formula  symmetry  theory  ΔE_f [eV atom⁻¹]
CaSiSe3  Pm-3m  r²SCAN+D3(BJ)-ATM  -0.69
Lu2 N2 P1  I4/mmm  BEEF-vdW  -0.63